In6Ga6AsP2Sb9 (space group P1) by LDA (remark: doubtful: it includes the strain energy of another functional's geometry) → In₂Ga₂AsSb₃–In₂Ga₂PSb₃ mixing energy (Cm endmembers as reference) -0.114 meV atom⁻¹